We ran r2SCAN+rVV10 on Cr replacing Ag in AgNCO (P21/m, no. 11) (1 in 8) and found that its total magnetization of the cell is 5 Bohr magnetons.

When a neutral Ge-on-I antisite (next to 2 Ge) in Cs2GeI4 (I4/mmm, no. 139) (35-atom cell) is calculated with HSE, the total magnetization of the cell is 1 Bohr magnetons and the maximum site-projected spin moment is 0.372 Bohr magnetons.

When a neutral P interstitial in Al8PAs7 (R3) (64-atom cell) is calculated with DFT-LDA (remark: doubtful), the total magnetization of the cell is 0.004 Bohr magnetons and the maximum site-projected spin moment is 0.001 Bohr magnetons.

We ran GGA-PBEsol on a neutral Cl monovacancy (1-fold site) in CsCl2 (P-1, no. 2) (30-atom cell) and found that its total magnetization of the cell is 1 Bohr magnetons and its maximum site-projected spin moment is 0.456 Bohr magnetons.

When F replacing O in Li6UO6 (hexalithium uranate) (R-3m, no. 166) (1 in 24) is calculated with GGA-PBEsol, the total magnetization of the cell is 1 Bohr magnetons and the maximum site-projected spin moment is 0.534 Bohr magnetons.

When Ag replacing Sn in Ruddlesden-Popper dibarium stannate (I4/mmm, no. 139) (1 in 5) is calculated with DFT-LDA, the total magnetization of the cell is 1 Bohr magnetons and the maximum site-projected spin moment is 0.286 Bohr magnetons.

When N replacing O (site 3 of 3) in InMgLiO3 (Imm2, no. 44) (1 in 15) is calculated with r²SCAN, the total magnetization of the cell is 0.999 Bohr magnetons and the maximum site-projected spin moment is 0.563 Bohr magnetons.

We ran HSE on a neutral O monovacancy in Cu2LaO4 (I41/a, no. 88) (28-atom cell) and found that its total magnetization of the cell is 6 Bohr magnetons and its maximum site-projected spin moment is 0.697 Bohr magnetons.

When a neutral As monovacancy (site 4 of 5) in Al7GaP3As5 (Pm, no. 6) (32-atom cell) is calculated with HSE (remark: doubtful), the total magnetization of the cell is 1 Bohr magnetons.

When Bi replacing S (site 8 of 8) in HgCd3S4 (P1, no. 1) (1 in 16) is calculated with BEEF-vdW (remark: doubtful), the total magnetization of the cell is 0.335 Bohr magnetons and the maximum site-projected spin moment is 0.081 Bohr magnetons.

We ran GGA-PBEsol on a neutral native Li interstitial in FeLa2LiO6 (R-3, no. 148) (40-atom cell) (remark: not the ground state) and found that its total magnetization of the cell is 11 Bohr magnetons and its maximum site-projected spin moment is 2.112 Bohr magnetons.

We ran vdW-DF-cx on V substituting for Si in CdI2-type SiS2 (P-3m1) (1 in 9) and found that its total magnetization of the cell is 1 Bohr magnetons and its maximum site-projected spin moment is 1.019 Bohr magnetons.